Formula	Symmetry	System	Functional	Remark	Result
AgGaSe2O8	C2/m	-3% biaxial strain in the (001) plane	r²SCAN+D3(BJ)-ATM	-	energy relative to the unstrained cell 11.43 meV/atom; mean in-plane stress, positive in tension -4.817 GPa
Al2Se3	Cc	+2% biaxial strain in the (001) plane	r2SCAN	-	energy relative to the unstrained cell 3.815 meV/atom; mean in-plane stress, positive in tension 1.136 GPa
1T-germanium(II) iodide	-	biaxially strained by +0.75% in the (0001) plane	LDA	-	energy relative to the unstrained cell 0.524 meV/atom; mean in-plane stress, positive in tension 0.371 GPa
wurtzite magnesium selenide	P6₃mc, no. 186	biaxially strained by -1% in the (0001) plane	LDA	-	energy relative to the unstrained cell 1.476 meV/atom; mean in-plane stress, positive in tension -0.938 GPa
Cd₄SnSe₅	I4/mmm, no. 139	+2% uniaxial deformation along [110]	PET-MAD-S 1.6 (machine-learned potential)	-	energy relative to the unstrained cell 2.353 meV/atom; uniaxial stress, positive in tension 1.579 GPa
Ti2Rh	I4/mmm	+0.5% biaxial strain in the (100) plane	PET-MAD-S 1.6 (machine-learned potential)	-	energy relative to the unstrained cell 0.624 meV/atom; mean in-plane stress, positive in tension 1.175 GPa
Ni₃ZnC	Pm3̄m, no. 221	biaxially strained by -0.8% in the (001) plane	CHGNet 0.3.0 (machine-learned potential)	-	energy relative to the unstrained cell 1.191 meV/atom; mean in-plane stress, positive in tension -2.182 GPa
zinc-blende CdSe	F-43m	-2% biaxial strain in the (110) plane	bond-order (force field)	-	energy relative to the unstrained cell 6.267 meV/atom; mean in-plane stress, positive in tension -1.872 GPa
MgLa₂SnO₆	R3̄, no. 148	+2.4% uniaxial deformation along [0001]	r2SCAN	-	energy relative to the unstrained cell 4.795 meV/atom; uniaxial stress, positive in tension 4.901 GPa
YScC	P2/m, no. 10	+2.4% uniaxial deformation along [010]	PET-OMat-S (machine-learned potential)	-	energy relative to the unstrained cell 4.606 meV/atom; uniaxial stress, positive in tension 2.980 GPa
SrLaAuSTe₂	Cmcm, no. 63	biaxially strained by -1.6% in the (001) plane	PET-OMat-S (machine-learned potential)	-	energy relative to the unstrained cell 4.055 meV/atom; mean in-plane stress, positive in tension -1.408 GPa
ordered InP₀.₂As₀.₈	I4̄m2, no. 119	biaxially strained by +2.4% in the (001) plane	LDA	-	energy relative to the unstrained cell 7.390 meV/atom; mean in-plane stress, positive in tension 1.788 GPa
ordered ZnGePSb₀.₅As₀.₅	P1, no. 1	biaxially strained by +2.4% in the (001) plane	r²SCAN+D3(BJ)-ATM	-	energy relative to the unstrained cell 8.781 meV/atom; mean in-plane stress, positive in tension 2.553 GPa
NaGeO₆I	P312, no. 149	biaxially strained by -1% in the (0001) plane	PET-OMat-S (machine-learned potential)	-	energy relative to the unstrained cell 2.458 meV/atom; mean in-plane stress, positive in tension -3.022 GPa
ordered WSe₀.₂₅Te₁.₇₅	Cm, no. 8	+0.8% uniaxial deformation along [001]	r²SCAN+rVV10	-	energy relative to the unstrained cell 0.681 meV/atom; uniaxial stress, positive in tension 1.079 GPa
Nb₄B₂SnTe	P6̄m2, no. 187	-1.2% uniaxial deformation along [112̄0]	MACE-MPA-0 (machine-learned potential)	-	energy relative to the unstrained cell 1.401 meV/atom; uniaxial stress, positive in tension -2.310 GPa
Al2In2PAsSb2	Fmm2	-1% uniaxial strain along [100]	r2SCAN	-	energy relative to the unstrained cell 0.769 meV/atom; uniaxial stress, positive in tension -0.886 GPa
boron monoselenide	R3̄m, no. 166	biaxially strained by +1.6% in the (0001) plane	r²SCAN+D4	-	energy relative to the unstrained cell 7.091 meV/atom; mean in-plane stress, positive in tension 4.300 GPa
Ga₄NP₂Sb	P3m1, no. 156	+2% uniaxial deformation along [11̄00]	MACE-MPA-0 (machine-learned potential)	-	energy relative to the unstrained cell 0.986 meV/atom; uniaxial stress, positive in tension 0.758 GPa
Al3P2As	I-4m2	+1.5% biaxial strain in the (001) plane, other dimensions held	SCAN	-	energy relative to the unstrained cell 5.515 meV/atom; mean in-plane stress, positive in tension 2.769 GPa
Ti2VSi3	Amm2	-0.8% biaxial strain in the (100) plane	PET-OMat-S (machine-learned potential)	-	energy relative to the unstrained cell 0.777 meV/atom; mean in-plane stress, positive in tension -1.166 GPa
CaHgCl2	R-3m	+3.38% shear strain between [0001] and [11-20]	PBEsol	-	energy relative to the unstrained cell 0.155 meV/atom; shear stress 0.048 GPa
β-manganese monoboride	-	biaxially strained by +1% in the (100) plane	HSE06	doubtful	energy relative to the unstrained cell 2.230 meV/atom; mean in-plane stress, positive in tension 3.958 GPa
SrCaGe2Se4	P2/m	+2.4% biaxial strain in the (001) plane	PET-OMat-S (machine-learned potential)	-	energy relative to the unstrained cell 7.372 meV/atom; mean in-plane stress, positive in tension 1.820 GPa